Relaxed structures from a DFT study of Au at the Σ13 (431)[-111] symmetric tilt grain boundary in bcc Mo

They can include metastable forms and reference structures, such as a clean host or a free molecule. Learned potentials proposed many of the starting structures, and made any amorphous part.

A periodic cell (AuMo159), relaxed in r2SCAN with the first 24 atoms held:
160
Lattice="10.9146 0 0 -4.5478 9.2756 0 0 0 25.2111" pbc="T T T"
Mo 1.447 1.663 0.618
Mo 4.175 1.663 0.618
Mo 6.904 1.663 0.618
Mo 9.633 1.663 0.618
Mo -2.049 4.208 0.898
Mo 0.68 4.208 0.898
Mo 3.409 4.208 0.898
Mo 6.138 4.208 0.898
Mo -2.865 6.838 1.715
Mo -0.137 6.838 1.715
Mo 2.592 6.838 1.715
Mo 5.321 6.838 1.715
Mo -0.591 2.2 23.496
Mo 2.138 2.2 23.496
Mo 4.866 2.2 23.496
Mo 7.595 2.2 23.496
Mo -4.323 8.845 24.313
Mo -1.594 8.845 24.313
Mo 1.135 8.845 24.313
Mo 3.864 8.845 24.313
Mo -0.827 6.301 24.593
Mo 1.902 6.301 24.593
Mo 4.63 6.301 24.593
Mo 7.359 6.301 24.593
Mo -3.895 9.243 2.33
Mo -1.165 9.243 2.331
Mo 1.557 9.246 2.333
Mo 4.289 9.242 2.33
Mo -0.266 2.519 2.944
Mo 2.462 2.517 2.943
Mo 5.19 2.517 2.943
Mo 7.917 2.519 2.942
Mo -1.125 4.978 3.456
Mo 1.604 4.977 3.46
Mo 4.332 4.976 3.457
Mo 7.06 4.978 3.456
Mo -2.056 7.48 4.159
Mo 0.674 7.479 4.16
Mo 3.401 7.483 4.157
Mo 6.133 7.48 4.165
Mo 1.581 0.709 4.774
Mo 4.293 0.713 4.791
Mo 7.034 0.709 4.775
Mo 9.757 0.705 4.758
Mo 0.656 3.213 5.371
Mo 3.384 3.21 5.377
Mo 6.11 3.211 5.376
Mo 8.838 3.213 5.374
Mo -0.228 5.701 5.967
Mo 2.507 5.702 5.967
Mo 5.229 5.696 5.97
Mo 7.97 5.691 5.977
Mo -3.89 8.205 6.632
Mo -1.156 8.209 6.632
Mo 1.571 8.207 6.636
Mo 4.297 8.207 6.638
Mo -0.248 1.407 7.172
Mo 5.235 1.422 7.229
Mo 7.956 1.418 7.223
Mo 2.471 1.432 7.278
Mo 4.316 3.924 7.833
Mo 7.037 3.927 7.827
Mo 1.602 3.966 7.804
Mo -1.12 3.901 7.855
Mo -2.05 6.416 8.441
Mo 0.674 6.436 8.446
Mo 6.13 6.426 8.444
Mo 3.419 6.446 8.453
Mo -2.955 8.854 9.14
Mo -0.25 8.928 9.143
Mo 2.473 8.929 9.149
Mo 5.227 8.961 9.174
Au 0.653 2.067 9.705
Mo 3.477 2.119 9.683
Mo 6.154 2.113 9.662
Mo 8.82 2.107 9.658
Mo -0.208 4.731 10.281
Mo 2.511 4.663 10.269
Mo 5.252 4.662 10.279
Mo 7.976 4.663 10.273
Mo 6.954 7.045 10.884
Mo -1.24 7.081 10.908
Mo 1.493 7.086 10.894
Mo 4.21 7.064 10.895
Mo 2.453 0.411 11.646
Mo 5.216 0.415 11.706
Mo 7.944 0.426 11.729
Mo 10.637 0.403 11.841
Mo -0.959 2.957 11.947
Mo 1.794 2.998 12.037
Mo 4.472 2.969 12.005
Mo 7.189 2.97 11.99
Mo -3.271 7.594 13.218
Mo -0.546 7.626 13.232
Mo 2.183 7.608 13.231
Mo 4.902 7.573 13.238
Mo 5.677 5.049 13.518
Mo 0.217 5.068 13.509
Mo 2.942 5.053 13.526
Mo 8.422 5.051 13.493
Mo 1.043 2.438 14.318
Mo 3.771 2.439 14.338
Mo 6.509 2.428 14.325
Mo 9.235 2.428 14.29
Mo 2.06 0.029 14.926
Mo 4.797 0.032 14.949
Mo 7.527 0.023 14.941
Mo 10.25 0.024 14.924
Mo 6.628 6.746 15.548
Mo -1.564 6.752 15.551
Mo 1.163 6.754 15.552
Mo 3.894 6.751 15.559
Mo -0.705 4.29 16.056
Mo 2.021 4.295 16.07
Mo 4.755 4.29 16.07
Mo 7.487 4.288 16.059
Mo 0.218 1.786 16.767
Mo 2.95 1.791 16.77
Mo 5.684 1.789 16.771
Mo 8.416 1.786 16.763
Mo -3.409 8.563 17.376
Mo -0.682 8.564 17.382
Mo 2.049 8.562 17.387
Mo 4.779 8.559 17.383
Mo -2.485 6.057 17.983
Mo 0.24 6.058 17.985
Mo 2.969 6.058 17.986
Mo 5.702 6.057 17.984
Mo -1.607 3.571 18.575
Mo 1.12 3.571 18.575
Mo 3.851 3.571 18.577
Mo 6.581 3.571 18.576
Mo 2.055 1.059 19.245
Mo 4.785 1.06 19.246
Mo 7.515 1.06 19.244
Mo 10.243 1.059 19.244
Mo -1.613 7.848 19.835
Mo 1.116 7.848 19.836
Mo 3.847 7.849 19.835
Mo 6.575 7.848 19.836
Mo -0.691 5.345 20.438
Mo 2.038 5.346 20.438
Mo 4.767 5.344 20.438
Mo 7.496 5.345 20.438
Mo 0.225 2.842 21.052
Mo 2.953 2.842 21.053
Mo 5.683 2.842 21.052
Mo 8.412 2.841 21.052
Mo 1.155 0.338 21.756
Mo 3.883 0.337 21.757
Mo 6.612 0.338 21.757
Mo 9.341 0.338 21.756
Mo -2.537 7.155 22.269
Mo 0.191 7.155 22.269
Mo 2.92 7.155 22.269
Mo 5.649 7.155 22.268
Mo -1.617 4.605 22.883
Mo 1.112 4.605 22.884
Mo 3.84 4.606 22.882
Mo 6.569 4.606 22.883

A slab (AuMo159), relaxed in r2SCAN with the first 24 atoms held:
160
Lattice="10.9146 0 0 -4.5478 9.2756 0 0 0 36.94" pbc="T T F"
Mo -0.585 2.224 16.757
Mo 2.144 2.224 16.757
Mo 4.873 2.224 16.757
Mo 7.601 2.224 16.757
Mo -4.319 8.871 17.565
Mo -1.59 8.871 17.565
Mo 1.139 8.871 17.565
Mo 3.868 8.871 17.565
Mo -0.819 6.332 17.856
Mo 1.911 6.332 17.856
Mo 4.639 6.332 17.856
Mo 7.368 6.332 17.856
Mo 1.452 1.682 19.084
Mo 4.18 1.682 19.084
Mo 6.909 1.682 19.084
Mo 9.638 1.682 19.084
Mo -2.052 4.222 19.363
Mo 0.677 4.222 19.363
Mo 3.405 4.222 19.363
Mo 6.134 4.222 19.363
Mo -2.862 6.845 20.187
Mo -0.134 6.845 20.187
Mo 2.595 6.845 20.187
Mo 5.324 6.845 20.187
Mo -3.421 7.451 6.495
Mo -0.692 7.451 6.495
Mo 2.036 7.451 6.495
Mo 4.765 7.451 6.495
Mo 0.18 5.031 7.017
Mo 2.909 5.031 7.018
Mo 5.638 5.031 7.017
Mo 8.366 5.031 7.018
Mo 1.142 2.529 7.618
Mo 3.871 2.529 7.618
Mo 6.599 2.529 7.618
Mo 9.328 2.529 7.618
Mo 2.034 0.054 8.11
Mo 4.763 0.054 8.11
Mo 7.491 0.054 8.11
Mo 10.22 0.054 8.11
Mo -1.566 6.815 8.769
Mo 1.162 6.815 8.769
Mo 3.891 6.815 8.769
Mo 6.62 6.815 8.769
Mo -0.679 4.313 9.372
Mo 2.049 4.313 9.372
Mo 4.778 4.313 9.372
Mo 7.507 4.313 9.372
Mo 0.264 1.814 9.998
Mo 2.993 1.814 9.998
Mo 5.721 1.814 9.998
Mo 8.45 1.814 9.998
Mo -3.394 8.611 10.602
Mo -0.666 8.611 10.602
Mo 2.063 8.611 10.602
Mo 4.792 8.611 10.602
Mo -2.492 6.099 11.256
Mo 0.237 6.098 11.256
Mo 2.966 6.099 11.256
Mo 5.694 6.098 11.256
Mo -1.597 3.589 11.849
Mo 1.131 3.588 11.849
Mo 3.86 3.589 11.849
Mo 6.589 3.589 11.849
Mo 2.064 1.084 12.498
Mo 4.792 1.084 12.498
Mo 7.521 1.084 12.498
Mo 10.249 1.084 12.498
Mo -1.613 7.887 13.09
Mo 1.116 7.887 13.09
Mo 3.844 7.887 13.09
Mo 6.573 7.887 13.09
Mo -0.674 5.38 13.701
Mo 2.055 5.38 13.701
Mo 4.783 5.38 13.701
Mo 7.512 5.38 13.701
Mo 0.237 2.874 14.312
Mo 2.966 2.874 14.312
Mo 5.694 2.874 14.311
Mo 8.423 2.874 14.312
Mo 1.164 0.369 15.007
Mo 3.893 0.369 15.008
Mo 6.621 0.369 15.008
Mo 9.35 0.369 15.008
Mo -2.529 7.183 15.522
Mo 0.2 7.183 15.521
Mo 2.928 7.183 15.522
Mo 5.657 7.183 15.521
Mo -1.609 4.632 16.148
Mo 1.12 4.632 16.149
Mo 3.849 4.632 16.149
Mo 6.577 4.632 16.148
Mo -3.887 9.255 20.791
Mo -1.163 9.258 20.798
Mo 1.567 9.256 20.794
Mo 4.297 9.258 20.801
Mo -0.261 2.534 21.413
Mo 2.466 2.532 21.416
Mo 5.194 2.533 21.416
Mo 7.923 2.534 21.415
Mo -1.115 4.991 21.931
Mo 1.614 4.992 21.932
Mo 4.34 4.993 21.933
Mo 7.07 4.99 21.932
Mo -2.044 7.496 22.628
Mo 0.686 7.496 22.629
Mo 3.412 7.494 22.626
Mo 6.145 7.495 22.626
Mo 1.583 0.73 23.245
Mo 4.319 0.727 23.24
Mo 7.042 0.729 23.239
Mo 9.775 0.722 23.23
Mo 3.382 3.233 23.848
Mo 6.108 3.233 23.848
Mo 8.842 3.227 23.848
Mo 0.657 3.232 23.854
Mo -0.219 5.704 24.441
Mo 2.508 5.704 24.45
Mo 5.236 5.707 24.442
Mo 7.966 5.705 24.44
Mo -3.874 8.21 25.092
Mo -1.147 8.208 25.085
Mo 1.582 8.206 25.088
Mo 4.315 8.22 25.085
Mo -0.223 1.449 25.701
Mo 2.507 1.443 25.685
Mo 5.223 1.449 25.695
Mo 7.959 1.444 25.678
Mo -1.134 3.959 26.33
Mo 1.609 3.957 26.346
Mo 4.326 3.953 26.343
Mo 7.057 3.961 26.327
Mo -2.009 6.433 26.947
Mo 0.705 6.433 26.944
Mo 3.445 6.437 26.942
Mo 6.164 6.439 26.943
Mo -2.946 8.924 27.577
Mo -0.229 8.938 27.557
Mo 2.501 8.932 27.56
Mo 5.228 8.934 27.571
Mo 0.667 2.147 28.116
Mo 3.395 2.162 28.202
Mo 6.157 2.16 28.159
Mo 8.85 2.162 28.167
Mo -0.227 4.625 28.807
Mo 2.505 4.728 28.808
Mo 5.21 4.662 28.84
Mo 7.939 4.68 28.817
Mo -1.142 7.146 29.332
Mo 1.588 7.147 29.305
Mo 4.341 7.172 29.327
Mo 7.032 7.153 29.317
Mo 2.513 0.285 29.899
Mo 5.183 0.383 29.924
Mo 7.902 0.385 29.916
Mo 10.67 0.425 29.894
Mo -1.293 2.837 30.443
Mo 4.372 2.779 30.449
Mo 7.027 2.8 30.461
Au 1.501 2.824 30.648

A slab (AuMo160), relaxed in r2SCAN with the first 24 atoms held:
161
Lattice="10.9146 0 0 -4.5478 9.2756 0 0 0 36.94" pbc="T T F"
Mo -0.585 2.224 16.757
Mo 2.144 2.224 16.757
Mo 4.873 2.224 16.757
Mo 7.601 2.224 16.757
Mo -4.319 8.871 17.565
Mo -1.59 8.871 17.565
Mo 1.139 8.871 17.565
Mo 3.868 8.871 17.565
Mo -0.819 6.332 17.856
Mo 1.911 6.332 17.856
Mo 4.639 6.332 17.856
Mo 7.368 6.332 17.856
Mo 1.452 1.682 19.084
Mo 4.18 1.682 19.084
Mo 6.909 1.682 19.084
Mo 9.638 1.682 19.084
Mo -2.052 4.222 19.363
Mo 0.677 4.222 19.363
Mo 3.405 4.222 19.363
Mo 6.134 4.222 19.363
Mo -2.862 6.845 20.187
Mo -0.134 6.845 20.187
Mo 2.595 6.845 20.187
Mo 5.324 6.845 20.187
Mo -3.422 7.449 6.495
Mo -0.693 7.449 6.495
Mo 2.036 7.449 6.495
Mo 4.764 7.449 6.495
Mo 0.18 5.03 7.017
Mo 2.908 5.03 7.017
Mo 5.637 5.03 7.017
Mo 8.366 5.03 7.017
Mo 1.141 2.527 7.618
Mo 3.87 2.528 7.618
Mo 6.599 2.528 7.618
Mo 9.327 2.527 7.618
Mo 2.034 0.053 8.11
Mo 4.762 0.053 8.11
Mo 7.491 0.053 8.11
Mo 10.22 0.053 8.11
Mo -1.567 6.814 8.769
Mo 1.161 6.814 8.769
Mo 3.89 6.814 8.769
Mo 6.619 6.814 8.769
Mo -0.68 4.311 9.372
Mo 2.049 4.311 9.372
Mo 4.777 4.311 9.372
Mo 7.506 4.311 9.372
Mo 0.263 1.812 9.998
Mo 2.992 1.812 9.998
Mo 5.721 1.812 9.998
Mo 8.449 1.812 9.998
Mo -3.395 8.61 10.602
Mo -0.666 8.61 10.602
Mo 2.063 8.61 10.602
Mo 4.791 8.61 10.602
Mo -2.492 6.097 11.256
Mo 0.236 6.097 11.256
Mo 2.965 6.097 11.256
Mo 5.694 6.097 11.256
Mo -1.598 3.587 11.849
Mo 1.131 3.587 11.849
Mo 3.86 3.587 11.849
Mo 6.588 3.587 11.849
Mo 2.063 1.083 12.498
Mo 4.792 1.083 12.498
Mo 7.52 1.083 12.498
Mo 10.249 1.083 12.498
Mo -1.614 7.886 13.09
Mo 1.115 7.886 13.09
Mo 3.844 7.886 13.09
Mo 6.572 7.886 13.09
Mo -0.674 5.38 13.701
Mo 2.054 5.38 13.701
Mo 4.783 5.38 13.701
Mo 7.512 5.38 13.701
Mo 0.237 2.874 14.312
Mo 2.965 2.874 14.312
Mo 5.694 2.874 14.312
Mo 8.423 2.874 14.312
Mo 1.164 0.369 15.008
Mo 3.893 0.369 15.008
Mo 6.621 0.369 15.008
Mo 9.35 0.369 15.008
Mo -2.529 7.183 15.521
Mo 0.199 7.183 15.521
Mo 2.928 7.183 15.521
Mo 5.657 7.183 15.521
Mo -1.609 4.632 16.149
Mo 1.12 4.632 16.149
Mo 3.849 4.631 16.149
Mo 6.577 4.632 16.148
Mo -3.889 9.255 20.792
Mo -1.16 9.255 20.794
Mo 1.568 9.256 20.792
Mo 4.297 9.255 20.793
Mo -0.263 2.532 21.415
Mo 2.467 2.532 21.415
Mo 5.196 2.532 21.416
Mo 7.923 2.533 21.416
Mo -1.116 4.992 21.93
Mo 1.614 4.991 21.929
Mo 4.342 4.992 21.932
Mo 7.071 4.992 21.931
Mo -2.044 7.497 22.628
Mo 0.687 7.497 22.63
Mo 3.414 7.496 22.629
Mo 6.141 7.497 22.629
Mo 1.591 0.727 23.238
Mo 4.321 0.727 23.239
Mo 7.05 0.726 23.239
Mo 9.777 0.727 23.236
Mo 0.655 3.233 23.848
Mo 3.386 3.233 23.847
Mo 6.111 3.232 23.85
Mo 8.838 3.233 23.85
Mo -0.219 5.707 24.437
Mo 2.514 5.706 24.442
Mo 5.241 5.706 24.444
Mo 7.966 5.707 24.442
Mo -3.875 8.213 25.089
Mo -1.149 8.211 25.088
Mo 1.58 8.21 25.091
Mo 4.309 8.209 25.093
Mo -0.225 1.444 25.686
Mo 2.511 1.445 25.685
Mo 5.234 1.443 25.685
Mo 7.961 1.446 25.683
Mo 1.592 3.948 26.314
Mo -1.137 3.958 26.336
Mo 4.337 3.957 26.34
Mo 7.049 3.959 26.347
Mo -2.019 6.439 26.936
Mo 0.706 6.439 26.931
Mo 3.443 6.437 26.945
Mo 6.167 6.439 26.949
Mo -2.954 8.936 27.569
Mo -0.221 8.925 27.571
Mo 2.501 8.93 27.572
Mo 5.233 8.947 27.561
Mo 0.698 2.154 28.162
Mo 3.435 2.151 28.18
Mo 6.162 2.158 28.173
Mo 8.888 2.161 28.172
Mo -0.257 4.67 28.808
Mo 2.431 4.658 28.759
Mo 7.93 4.678 28.835
Mo 5.225 4.676 28.869
Mo -1.132 7.146 29.317
Mo 4.341 7.192 29.341
Mo 7.053 7.16 29.326
Mo 1.599 7.141 29.354
Mo 5.194 0.336 29.941
Mo 2.45 0.4 29.931
Mo 7.907 0.386 29.931
Mo 10.665 0.396 29.916
Mo -1.124 2.813 30.438
Mo 4.352 2.741 30.476
Mo 7.019 2.783 30.458
Mo 1.585 2.855 30.466
Au 3.41 5.275 31.169

A slab (AuMo159), relaxed in r2SCAN with the first 24 atoms held:
160
Lattice="10.9146 0 0 -4.5478 9.2756 0 0 0 36.94" pbc="T T F"
Mo -0.585 2.224 16.757
Mo 2.144 2.224 16.757
Mo 4.873 2.224 16.757
Mo 7.601 2.224 16.757
Mo -4.319 8.871 17.565
Mo -1.59 8.871 17.565
Mo 1.139 8.871 17.565
Mo 3.868 8.871 17.565
Mo -0.819 6.332 17.856
Mo 1.911 6.332 17.856
Mo 4.639 6.332 17.856
Mo 7.368 6.332 17.856
Mo 1.452 1.682 19.084
Mo 4.18 1.682 19.084
Mo 6.909 1.682 19.084
Mo 9.638 1.682 19.084
Mo -2.052 4.222 19.363
Mo 0.677 4.222 19.363
Mo 3.405 4.222 19.363
Mo 6.134 4.222 19.363
Mo -2.862 6.845 20.187
Mo -0.134 6.845 20.187
Mo 2.595 6.845 20.187
Mo 5.324 6.845 20.187
Mo -3.422 7.448 6.494
Mo -0.693 7.448 6.494
Mo 2.035 7.448 6.494
Mo 4.764 7.448 6.494
Mo 0.179 5.028 7.017
Mo 2.908 5.028 7.017
Mo 5.637 5.028 7.017
Mo 8.365 5.028 7.017
Mo 1.141 2.526 7.618
Mo 3.87 2.526 7.618
Mo 6.598 2.526 7.618
Mo 9.327 2.526 7.618
Mo 2.033 0.052 8.109
Mo 4.762 0.051 8.109
Mo 7.49 0.052 8.109
Mo 10.219 0.052 8.109
Mo -1.567 6.813 8.769
Mo 1.161 6.813 8.769
Mo 3.89 6.813 8.769
Mo 6.618 6.813 8.769
Mo -0.68 4.311 9.372
Mo 2.048 4.311 9.372
Mo 4.777 4.311 9.372
Mo 7.506 4.311 9.372
Mo 0.263 1.812 9.998
Mo 2.992 1.812 9.998
Mo 5.72 1.812 9.998
Mo 8.449 1.812 9.998
Mo -3.395 8.609 10.601
Mo -0.667 8.609 10.602
Mo 2.062 8.609 10.602
Mo 4.791 8.609 10.602
Mo -2.493 6.097 11.256
Mo 0.236 6.097 11.256
Mo 2.965 6.097 11.256
Mo 5.693 6.097 11.256
Mo -1.598 3.587 11.849
Mo 1.131 3.587 11.849
Mo 3.86 3.587 11.849
Mo 6.588 3.587 11.849
Mo 2.063 1.083 12.498
Mo 4.792 1.083 12.498
Mo 7.52 1.083 12.498
Mo 10.249 1.083 12.498
Mo -1.614 7.886 13.09
Mo 1.115 7.886 13.09
Mo 3.844 7.886 13.09
Mo 6.572 7.886 13.09
Mo -0.675 5.379 13.701
Mo 2.054 5.379 13.701
Mo 4.783 5.379 13.701
Mo 7.512 5.379 13.701
Mo 0.236 2.874 14.312
Mo 2.965 2.873 14.312
Mo 5.694 2.874 14.312
Mo 8.423 2.873 14.312
Mo 1.163 0.369 15.008
Mo 3.893 0.369 15.007
Mo 6.621 0.369 15.008
Mo 9.349 0.368 15.007
Mo -2.53 7.183 15.521
Mo 0.199 7.182 15.522
Mo 2.928 7.182 15.521
Mo 5.657 7.183 15.522
Mo -1.61 4.632 16.149
Mo 1.12 4.631 16.149
Mo 6.577 4.63 16.149
Mo 3.849 4.633 16.15
Mo -3.889 9.255 20.789
Mo -1.162 9.253 20.794
Mo 1.568 9.256 20.791
Mo 4.296 9.255 20.792
Mo -0.263 2.531 21.416
Mo 2.465 2.531 21.416
Mo 5.194 2.533 21.418
Mo 7.923 2.531 21.418
Mo -1.116 4.99 21.931
Mo 1.616 4.99 21.931
Mo 4.342 4.99 21.93
Mo 7.072 4.99 21.928
Mo -2.051 7.499 22.635
Mo 0.689 7.494 22.629
Mo 3.412 7.498 22.628
Mo 6.14 7.493 22.624
Mo 1.592 0.728 23.244
Mo 4.321 0.728 23.237
Mo 7.05 0.726 23.237
Mo 9.781 0.725 23.241
Mo 0.656 3.233 23.848
Mo 8.838 3.235 23.848
Mo 3.381 3.229 23.855
Mo 6.107 3.237 23.852
Mo -0.215 5.705 24.433
Mo 2.52 5.702 24.442
Mo 5.244 5.714 24.437
Mo 7.967 5.708 24.443
Mo -3.877 8.216 25.112
Mo -1.143 8.209 25.083
Mo 1.579 8.215 25.092
Mo 4.313 8.209 25.093
Mo -0.228 1.445 25.681
Mo 2.502 1.442 25.683
Mo 5.233 1.446 25.683
Mo 7.961 1.449 25.678
Mo -1.129 3.953 26.332
Mo 1.601 3.959 26.333
Mo 4.33 3.955 26.349
Mo 7.053 3.964 26.336
Mo -2.009 6.433 26.938
Mo 0.718 6.436 26.922
Mo 3.456 6.438 26.94
Mo 6.165 6.438 26.955
Mo -2.957 8.927 27.533
Mo -0.241 8.936 27.569
Mo 2.507 8.934 27.554
Mo 5.22 8.958 27.59
Mo 6.158 2.149 28.167
Mo 0.714 2.151 28.183
Mo 3.431 2.158 28.168
Mo 8.872 2.18 28.159
Mo -0.245 4.672 28.806
Mo 2.461 4.684 28.841
Mo 7.926 4.696 28.824
Mo 5.209 4.668 28.851
Mo -1.102 7.106 29.291
Mo 1.581 7.152 29.32
Mo 4.325 7.165 29.318
Mo 7.068 7.17 29.317
Mo 5.25 0.329 29.893
Mo 10.548 0.462 29.938
Mo 7.905 0.378 29.951
Au 2.4 0.259 30.218
Mo 4.265 2.744 30.413
Mo 7.026 2.784 30.435
Mo 1.5 2.93 30.424
Mo -1.179 2.835 30.454
